r2SCAN gives interstitial platinum in 4H-silicon carbide (net spin moment: 0 μB for charge +2, 1 μB for charge +1) (remark: other motions may carry the capture; such barriers missed their lab check, and real ones can be far lower) a Marcus activation energy for electron capture by the defect in charge state +2 of 1.51 eV. r2SCAN + T-matrix and Boltzmann transport gives a substitutional iodine impurity in cubic diamond (carbon) (net charge +1 per defect, number density 1 x 10^20/cm^3, scattering by free charge carriers excluded) (remark: this method missed its lab check on dopants that give free carriers) an average rate of phonon scattering by defects at 4 THz from bond-stiffness changes alone of 2.1 ns⁻¹, an average rate of phonon scattering by defects at 6 THz from bond-stiffness changes alone of 14 ns⁻¹, an average rate of phonon scattering by defects at 8 THz from bond-stiffness changes alone of 76 ns⁻¹, an average rate of phonon scattering by defects at 12 THz from bond-stiffness changes alone of 270 ns⁻¹, an average rate of phonon scattering by defects at 16 THz from bond-stiffness changes alone of 160 ns⁻¹ and an average rate of phonon scattering by defects at 24 THz from bond-stiffness changes alone of 150 ns⁻¹. transition-state theory on RPBE//r2SCAN+rVV10 gives the reaction Si (second layer) + Ge (top layer) → Si (top layer) + Ge (second layer) (direct exchange between the top two layers; the two bonded atoms swap places directly, with no adatom or vacancy to help) on clean Si(001)-2×1 whose outermost atomic layer is Ge (surface supercell of 2.36 nm²) (remark: not checked against measurements) a log k (base 10, s⁻¹), 400 °C of 2.9, a log k (base 10, s⁻¹), 600 °C of 5.3, a log k (base 10, s⁻¹), 800 °C of 6.9 and a log k (base 10, s⁻¹), 1000 °C of 8.0. LAK with a full core hole on r2SCAN geometries predicts that an O atom (neighbours Ga at 1.94 Å (which has 5 O), Ga at 1.99 Å (5 O), In at 2.24 Å (5 O), In at 2.30 Å (6 O); 1.74 Å from the defect) at an O vacancy (charge +2; the missing O was bonded to 3 Ga; nearest metals Ga at 1.7 Å, Ga at 2.1 Å, Ga at 2.7 Å, Ga at 2.7 Å and In at 3.3 Å) in InGaZnO4 quenched into the amorphous state at 3 K ps⁻¹ (broadened by 1 eV, energy scale aligned to the experimental peak of ZnO) (remark: not checked against measurements; a learned potential made the glass; includes a lasting rearrangement of the glass) has an oxygen K-edge photoabsorption cross section at peak 1 of 2 of 1.22 Mb and an absolute height of the 2nd of 2 peaks in the oxygen K-edge absorption spectrum of 0.79 Mb. HSE06 on r2SCAN geometries gives an In atom (with a share of the trapped electrons; neighbours O at 2.04, 2.11 and 2.16 Å; nearest metal In at 2.84 Å; 3.18 Å from the defect) at interstitial H (charge -1; as a hydroxyl; nearest metals In at 2.6 Å, In at 2.6 Å, In at 2.7 Å, Ga at 2.8 Å and Ga at 2.9 Å) in amorphous indium-gallium oxide (3:1 In:Ga) (remark: such values missed their lab check, which had only other elements; a learned potential made the glass; it may ionize in a larger cell; metals trap two of the electrons, and in HSE06 such forms are almost never as stable as charge +1) a ¹¹⁵In quadrupolar coupling constant C_Q of 302 MHz and an EFG asymmetry parameter η of 0.48. r2SCAN gives a free-standing 1.36 nm thick (110) film of MoSi2 (I4/mmm) (6 atomic layers) an optimized spacing between layers 1 and 2, counted from the top surface of 2.220 Å, an optimized spacing between layers 2 and 3, counted from the top surface of 2.273 Å and an optimized spacing between layers 3 and 4, counted from the top surface of 2.260 Å. r2SCAN predicts that a nitrogen–hydrogen defect pair (N_P–H_i) in zinc blende gallium phosphide (lowest formation energy configuration for each q) (remark: not checked against measurements) has a relaxation volume of the defect with charge +1, electron chemical potential at the VBM of -4.6 Å^3, a charge-state +1 relaxation volume, Fermi level pinned to the conduction band edge of -7.6 Å^3, a formation energy shift per percent of tensile biaxial (001) strain, q = +1, at E_F = E_V of 29 meV/%, a dE_f/dε for uniaxial stress ∥ [110] (ε > 0 in tension, q = +1, E_F = E_VBM, min. over orientations) of -22 meV/% and a formation energy change per unit tensile strain under [110] uniaxial stress, highest value over orientations, q = +1, E_F at the valence band maximum of 50 meV/%. HSE06 on r2SCAN geometries gives an In atom (bonded to 6 O at 2.12 to 2.43 Å) in amorphous In-Ga-Zn-O (In:Ga:Zn = 2:3:1) (quenched structure 1, no defects) (remark: such values missed their lab check, which had only other elements; a learned potential made the glass) a ¹¹⁵In quadrupolar coupling constant C_Q of 110 MHz.